Formula & Space group & Functional & ΔE$_{mix}$ vs. P42/mnm TiO$_2$ and P42/mnm HfO$_2$ [meV atom⁻¹] \\
\hline
ordered Hf$_{0.5}$Ti$_{0.5}$O$_2$ & I4$_1$md & r2SCAN+D3(BJ) & 23.62 \\